Computed values

| compound | symmetry | system | method | remark | result | experimental value |
|---|---|---|---|---|---|---|
| Ge-doped rutile TiO$_{2}$ (1 Ge replacing Ti in 8 formula units) | - | (110) film clamped to the lattice of MoO2, space group Cm, the ideal rutile cell's axes a ≤ b | GGA-PBEsol | not checked against measurements; for one orientation of the dopants | lattice parameter a 4.731 Å; b-axis length 4.731 Å; c-axis length 2.773 Å; V$_{cell}$/Z 31.01 Å³; max. cell-angle deviation from 90° 2.5 deg | - |
| Y-doped wurtzite Al$_{0.67}$Sc$_{0.33}$N with Y on 16.7% of cation sites | - | (0001) film at -2% biaxial strain, one quasi-random Al24Sc16Y8N48 cell | r²SCAN | not checked against measurements | lattice parameter a 3.336 Å; unit-cell parameter c 5.180 Å | - |
| Ba-doped SrTiO$_{3}$ perovskite (3 Ba replacing Sr per 4 f.u.) | - | lowest arrangement found, (001) film at +2% biaxial strain, space group Pmm2, pseudocubic axes a ≤ b | r2SCAN+rVV10 | not checked against measurements; for one orientation of the dopants | lattice parameter a 4.058 Å; b-axis length 4.058 Å; c-axis length 3.904 Å; V$_{cell}$/Z 64.28 Å³; average bond angle at the anions bridging octahedra 171.2 deg | - |
| polar orthorhombic (Pca21) HfO2 with Ce on 6.25% of the cation sites | - | stress-free, one quasi-random Hf30Ce2O64 cell | r2SCAN+rVV10 | - | lattice parameter a 5.252 Å; b-axis lattice constant 5.046 Å; unit-cell parameter c 5.073 Å | - |
| ZnO:Se (wurtzite, 8.33% of anion sites substituted) | - | stress-free, Zn48O44Se4 cell | GGA-PBEsol | not checked against measurements | lattice parameter a 3.287 Å; unit-cell parameter c 5.308 Å | - |
| Y-doped wurtzite Al$_{0.75}$Sc$_{0.25}$N with Y on 8.33% of cation sites | - | (0001) film at 0% biaxial strain, one quasi-random Al32Sc12Y4N48 cell | r²SCAN | not checked against measurements | lattice parameter a 3.287 Å; unit-cell parameter c 5.047 Å | - |
| polar orthorhombic (Pca21) Hf0.5Zr0.5O2 with Sc on 6.25% of the cation sites and compensating vacancies on 1.56% of the O sites | - | (111) film at +2% biaxial strain, one quasi-random Hf15Zr15Sc2O63 cell | r²SCAN | not checked against measurements | lattice parameter a 5.301 Å; b-axis lattice constant 5.088 Å; unit-cell parameter c 5.125 Å | - |
| layered hexagonal (held flat) Al0.75Sc0.25N with Lu on 12.5% of the cation sites | - | stress-free, one quasi-random Al30Sc12Lu6N48 cell | r²SCAN | not checked against measurements | lattice parameter a 3.474 Å; unit-cell parameter c 4.354 Å | - |
| Ni3Sn-type LaAl$_{3}$ | No. 194 | - | r²SCAN | - | lattice parameter a 6.725 Å; c-axis length 4.584 Å | a = 6.667, c = 4.616 Å (hexagonal, precipitate in Ti alloy) |
| hexagonal SrNi$_{2}$Al$_{9}$ | No. 191 | - | r²SCAN | - | lattice parameter a 7.873 Å; c-axis length 3.913 Å | - |
| Y-doped wurtzite Al$_{0.67}$Sc$_{0.33}$N with Y on 2.08% of cation sites | - | stress-free, one quasi-random Al31Sc16YN48 cell | r2SCAN+rVV10 | not checked against measurements | lattice parameter a 3.277 Å; unit-cell parameter c 5.001 Å | - |
| Sc-doped wurtzite GaN with Sc on 25% of cation sites | - | (0001) film at 0% biaxial strain, one quasi-random Ga36Sc12N48 cell | GGA-PBEsol | not checked against measurements | lattice parameter a 3.268 Å; unit-cell parameter c 5.197 Å | - |